crystal, symmetry, system, functional, result
BaTiAs₂, No. 194, using the BaHfAs₂ cell parameters, DFT-r2SCAN, mean distance to the closest neighbouring atom 2.859 Å; mean Ti-site bond distance (CN = 6) 2.711 Å
Cu2Mo2O7, P-1, -, DFT-r2SCAN, calculated energy gap 0.61 eV
GeSiO4, P-421m, +0.8% biaxial strain in the (001) plane, DFT-r2SCAN, harmonic mean of the directional hole effective masses 1.315 m_0; E_strained − E_unstrained 1.333 meV per atom; direction-averaged in-plane stress σip (positive for tension) 3.621 GPa
Cu₂ZnZrSe₄, No. 5, -, DFT-PBEsol, energy difference ΔE with respect to the I4̄2m ordered configuration -1.405 meV per atom